Calculated properties

formula; symmetry; system; functional; mean outward relaxation of the nearest neighbours around the defect [Å]; max. displacement of host atoms [Å]
monoclinic As1 In5 P2 Sb2; Cm; neutral V_{In} (next to 1 As and 3 Sb), periodic cell with 30 atoms; r²SCAN; -0.480; 0.553
trigonal ordered ZrS₁.₅Te₀.₅; P3m1; neutral V_{Te}, periodic cell with 24 atoms; PBE+D3(BJ); 0.222; 0.624
ZrTa3C4; Pm-3m; neutral Ta vacancy, 32-atom cell; GGA-PBEsol; 0.069; 0.091
SrLaGaO4; I4mm; neutral Sr-on-La antisite, 35-atom cell; GGA-PBEsol; 0.077; 0.153